DFT results

PdPtTe3 [R-3m], (0001) surface by RPBE → adsorption energy of OH by RPBE 1.32 eV, adsorption energy of OOH by RPBE 4.57 eV, adsorption energy of OH less that of OOH by RPBE -3.247 eV
Au4 Ba1 Zn6 [P-6m2] by RPBE (remark: −1.33 eV on another face) → adsorption energy of OH by RPBE -0.72 eV
Pd3Te8 [R-3], (10-10) surface by RPBE → adsorption energy of OH by RPBE 0.92 eV, adsorption energy of OOH by RPBE 4.27 eV, adsorption energy of OH less that of OOH by RPBE -3.354 eV
ScCo2Si2 [I4/mmm], (001) surface by RPBE → adsorption energy of OH by RPBE -1.15 eV, adsorption energy of Cl by RPBE -1.91 eV, adsorption energy of Cl less that of OH by RPBE -0.761 eV
La4 Te7 Y1(001) surface [Cm] by RPBE → adsorption energy of OH by RPBE -1.52 eV, adsorption energy of H less that of OH by RPBE 1.36 eV
Heusler MgNi2Sn(110) surface by RPBE → adsorption energy of OH by RPBE -0.50 eV, adsorption energy of Cl by RPBE -1.31 eV, adsorption energy of Cl less that of OH by RPBE -0.81 eV
La1 Ni1 Zn1(11-21) surface [P-62m] by RPBE → adsorption energy of OH by RPBE -1.53 eV, adsorption energy of Cl by RPBE -2.19 eV, adsorption energy of Cl less that of OH by RPBE -0.666 eV
Au4 Pt5(301) surface [I4/mmm] by RPBE → adsorption energy of OH by RPBE 0.98 eV, adsorption energy of OOH by RPBE 4.12 eV, adsorption energy of OH less that of OOH by RPBE -3.14 eV
Bi1 Hg2 La1(001) surface [P4/mmm] by RPBE (remark: relaxed again to a volume 9% larger than its try's) → adsorption energy of OH by RPBE -0.73 eV
Al5 Ni1 Y1(001) surface [P4/mmm], slab: large by RPBE → adsorption energy of OH by RPBE -1.21 eV
Pt1 Te1(0001) surface [R-3m] by RPBE → adsorption energy of OH by RPBE 1.03 eV, adsorption energy of OOH by RPBE 4.31 eV, adsorption energy of OH less that of OOH by RPBE -3.278 eV
NiAs-type platinum monobismuthide(11-20) surface [P63/mmc] by RPBE → adsorption energy of OH by RPBE 0.69 eV, adsorption energy of OOH by RPBE 3.97 eV, adsorption energy of OH less that of OOH by RPBE -3.276 eV
Al1 Ge1 Ru2(110) surface [Fm-3m] by RPBE → adsorption energy of OH by RPBE -0.20 eV
Ga1 Mg3 Pt4(114) surface [I4/mmm] by RPBE → adsorption energy of OH by RPBE -0.59 eV
Co1 Zn1 Zr1(010) surface [Cmcm], slab: large by RPBE → adsorption energy of OH by RPBE -1.45 eV
Pd3Te2 [Cmcm], (110) surface, slab: large by RPBE → adsorption energy of OH by RPBE 1.29 eV, adsorption energy of OOH by RPBE 4.56 eV, adsorption energy of OH less that of OOH by RPBE -3.269 eV